Calculated properties

PBEsol run on orthorhombic perovskite CaCrO3(001) slab, slab thickness = 10.5 Å (remark: not the ground state) finished: surface energy σ = 1.11 J m⁻²
HSE06 run on ilmenite-type ZnGeO3 [R-3] finished: calculated largest eigenvalue gap in the neighborhood of the Fermi level = 4.445 eV, calculated energy gap between occupied and unoccupied states = 4.445 eV
r2SCAN run on MnPt3 [P63/mmc], (0001) surface, 6.8 Å film finished: total magnetic moment per atom = 1.20 μB per atom
r²SCAN+D3(BJ) run on ordered HfS1.5Te0.5 [C2/m, No. 12], free-standing 2D crystal, number of layers: 3 (remark: doubtful) finished: EA = 5.04 eV
PBEsol run on Hf2Ti4BiSb [P-1] finished: volume = 19.5 Å3/atom
HISS run on magnesium zinc oxide MgZn5O6 [C2/m, No. 12], (100) facet, slab thickness = 12.8 Å finished: calculated band gap = 3.58 eV
PET-OMat-S (machine-learned potential) run on FeSeS [P213], (001) surface, 13.8 Å film finished: surface energy σ = 0.85 J m⁻²
LDA run on titanium tungsten germanide Ti2WGe2 [P4/mbm, No. 127], neutral nitrogen at an interstitial site, 30-atom cell, chemical potentials of the pure elements (remark: doubtful: it includes the strain energy of another functional's geometry) finished: E_form = -1.65 eV
PBEsol run on intermetallic W6Mo(100) slab [I4/mmm, No. 139], slab thickness = 4.7 Å finished: work function Φ = 4.22 eV
LDA run on Pt3S2Se4, free-standing 2D crystal finished: calculated largest eigenvalue gap in the neighborhood of the Fermi level = 1.312 eV, calculated energy gap between occupied and unoccupied states = 1.312 eV
BEEF-vdW run on manganese nitride Mn8N [Fm-3m, No. 225], (111) facet, slab thickness = 16.5 Å (remark: doubtful: it includes the strain energy of another functional's geometry) finished: surface energy σ = 2.65 J m⁻²
MACE-MPA-0 (machine-learned potential) run on scandium aluminum gallium oxide ScAl2GaO6 [R3, No. 146], substitutional zinc impurity at the aluminum site (site 2 of 2), on 1 of 8 sublattice sites finished: energy of substitution = 4.81 eV
r2SCAN run on ordered Mg0.25Hg0.5Zn0.25Te [P3m1, No. 156], substitutional silver impurity at the zinc site, on 1 of 4 sublattice sites finished: energy of substitution = 1.14 eV
PBEsol run on ordered Mg0.4Cd0.2Zn0.4S [I-4m2, No. 119] finished: calculated largest eigenvalue gap in the neighborhood of the Fermi level = 2.186 eV, calculated energy gap between occupied and unoccupied states = 2.186 eV
LDA run on intermetallic Mg8Rh2Au(001) slab [C2/m, No. 12], slab thickness = 6.2 Å finished: work function Φ = 3.00 eV
HSEsol run on intermetallic Ca2MgPt2(100) slab [Immm, No. 71], slab thickness = 4.3 Å finished: work function Φ = 3.29 eV
r²SCAN+D3(BJ) run on Zr2Sn3S5Se5 [P1], Cl substituting for S (site 1 of 5), 1 in 10 finished: calculated largest eigenvalue gap in the neighborhood of the Fermi level = 0.210 eV, calculated energy gap between occupied and unoccupied states = 0.000 eV
r2SCAN run on delafossite AgInO2 [R-3m, No. 166], substitutional bismuth impurity at the silver site, on 1 of 7 sublattice sites (remark: doubtful: differences from other cells or methods may come from unequal k-meshes, smearings or other settings) finished: largest atomic spin magnetic moment = 0.277 Bohr magnetons
r²SCAN+rVV10 run on MgLaZnIn2 [I-4m2], (100) surface, 6.7 Å film finished: calculated band gap = 0.00 eV
PBEsol run on intermetallic MnCo3Ni3 [P63/m, No. 176] finished: volume = 10.6 Å3/atom
r2SCAN run on HfCoSi [P4/nmm], neutral Si-on-Co antisite, 24-atom cell, from the pure elements finished: E_form = 0.82 eV
HSE06+D3(BJ) run on WSSe [Pm, No. 6], free-standing 2D crystal, layer count 1 finished: average electron effective mass = 0.31 m₀
PET-OMAD-S (machine-learned potential) run on LaRu2SiAs [I4mm] finished: Voigt–Reuss–Hill shear modulus = 71.85 GPa, Young's modulus (Voigt–Reuss–Hill average) = 181.9 GPa, elastic stiffness constant C11 = 236.8 GPa, elastic stiffness constant C12 = 125.4 GPa, elastic stiffness constant C13 = 76.24 GPa, elastic stiffness constant C33 = 171.0 GPa
LDA run on intermetallic CaPdIn [P31m, No. 157], substitutional gold impurity at the palladium site (next to 3 Ca and 6 In), on 1 of 9 sublattice sites finished: DOS near EF (about ±0.4 eV) = 0.489 states/eV per atom
HSE06 run on intermetallic La3AuAg3(100) slab [Imm2, No. 44], slab thickness = 5.6 Å finished: DOS near EF (about ±0.2 eV) = 0.604 states/eV per atom
r2SCAN run on magnesium copper phosphide Mg2Cu3P [P63/mmc, No. 194] finished: volume = 13.8 Å3/atom
PBEsol run on intermetallic TiPdCuIn(110) slab [F-43m, No. 216], slab thickness = 4.4 Å finished: surface energy σ = 1.52 J m⁻²
PET-MAD-S 1.6 (machine-learned potential) run on half-Heusler HfRhAs [F-43m, No. 216] finished: volume = 18.5 Å3/atom
HSE06 run on Cd2ZnO3 [Imm2] finished: calculated largest eigenvalue gap in the neighborhood of the Fermi level = 1.283 eV, calculated energy gap between occupied and unoccupied states = 1.283 eV
PBEsol+D3(BJ) run on Ga2Al2BAs5 [R3m, No. 160], substitutional tin impurity at the aluminum site (site 2 of 2), on 1 of 8 sublattice sites (remark: doubtful: it includes the strain energy of another functional's geometry) finished: energy of substitution = 1.46 eV
r2SCAN run on lithium manganese oxide LiMnO4 [Cmcm, No. 63], neutral manganese monovacancy, 48 atoms per supercell (remark: doubtful) finished: total magnetic moment per cell = 4.935 Bohr magnetons
PET-OMat-S (machine-learned potential) run on K2CdGeSe2S2 [C2, No. 5] finished: volume = 27.6 Å3/atom